DFT (LDA) predicts that Al₈Cu₃Ru in C222, #21 (+1% biaxial strain in the (010) plane) has a longest distance from Ru to its first shell of neighbours of 2.533 Å and a strain normal to the (010) plane of -1.004 %.
DFT-PBE gives RuNiGe2 in P21 (+0.5% biaxial strain in the (010) plane) a longest distance from Ru to its first shell of neighbours of 3.040 Å and a strain normal to the (010) plane of -0.546 %.
DFT (LDA) predicts that IrRu₂NbO₈ in Cmm2, #35 (+1% uniaxial strain along [001]) has a longest distance from Ru to its first shell of neighbours of 2.040 Å and a mean transverse strain of -0.408 %.
DFT-PBE gives LaYRu4Sb4 in C2/m (-0.75% uniaxial strain along [001]) a longest distance from Ru to its first shell of neighbours of 2.594 Å and a mean transverse strain of 0.276 %.
DFT-PBE gives RhRu₅ in Pmm2, #25 (+2% biaxial strain in the (001) plane) a longest distance from Ru to its first shell of neighbours of 2.777 Å and a strain normal to the (001) plane of -1.167 %.
DFT (r2SCAN) gives Al₂Ru in Fddd, #70 a longest distance from Ru to its first shell of neighbours of 2.718 Å.
DFT (r2SCAN) gives RhRu in C2, #5 (at 12 GPa) a longest distance from Ru to its first shell of neighbours of 2.679 Å and a change in volume of -3.457 %.
DFT-PBE predicts that ordered RuGe₀.₅Si₀.₅ in P2₁, #4 (-0.8% uniaxial strain along [010]) has a longest distance from Ru to its first shell of neighbours of 2.981 Å and a mean transverse strain of 0.298 %.
DFT (r2SCAN) predicts that Ni₃PdRu₄Si₄ in Pm, #6 (+1% uniaxial strain along [010]) has a longest distance from Ru to its first shell of neighbours of 2.926 Å and a mean transverse strain of -0.349 %.
DFT-PBE predicts that Ru₃PbO₈ in Cmmm, #65 (-0.5% biaxial strain in the (001) plane) has a longest distance from Ru to its first shell of neighbours of 2.027 Å and a strain normal to the (001) plane of 0.407 %.
DFT (r2SCAN) predicts that PbBi2RuO6 in Pmm2 (at 8 GPa) has a longest distance from Ru to its first shell of neighbours of 1.996 Å and a change in volume of -12.02 %.
DFT (r2SCAN) predicts that RuSrO₃ in Pnma, #62 has a longest distance from Ru to its first shell of neighbours of 1.990 Å.
DFT-PBE predicts that NiCo₂Ru₆Nb₃ in Pmm2, #25 (at 4 GPa) has a longest distance from Ru to its first shell of neighbours of 2.752 Å and a change in volume of -1.515 %.
DFT-PBEsol predicts that RuPtS4 in Cmmm (at 3 GPa) has a longest distance from Ru to its first shell of neighbours of 2.318 Å and a change in volume of -1.982 %.
DFT-PBEsol gives MnRuO₄ in Pmmm, #47 (-2% biaxial strain in the (001) plane) a longest distance from Ru to its first shell of neighbours of 1.938 Å and a strain normal to the (001) plane of 1.151 %.
DFT (r2SCAN) gives NiCo₂RuSi₈ in Cm, #8 (at 12 GPa) a longest distance from Ru to its first shell of neighbours of 2.391 Å and a change in volume of -5.393 %.